First-principles data

According to HSEsol, MnP-type MoAs (Pnma) (+0.75% uniaxial strain along [010]) has a computed band gap of 0.00 eV.
According to PBEsol, VCu2NaS4 (P-42m, #111) (+2.4% uniaxial strain along [110]) has an electron effective mass of 2.70 m_0.
At the r2SCAN level, cubic Laves phase PbAu2 (-1.5% biaxial strain in the (001) plane, other dimensions held) (remark: without LO-TO splitting) shows a highest-frequency Γ mode without LO–TO splitting of 188 1/cm.
At the PBEsol level, NiPt (R-3m, #166) (spins alternating (0001) planes) shows a volume per atom of 12.9 Å^3/atom.
At the r2SCAN level, Ni2Mo5 (C2/m, #12) shows a computed band gap of 0.00 eV.
At the PET-OMat-S (machine-learned potential) level, B2 IrHf shows a volume per atom of 17.6 Å^3/atom.
At the HSE06+D3(BJ) level, C2H2Cl4 (P2_1/c, #14) shows a computed band gap of 6.85 eV.
According to r2SCAN, AuScSe2 (R-3m, #166) has an E_form of -0.98 eV per atom.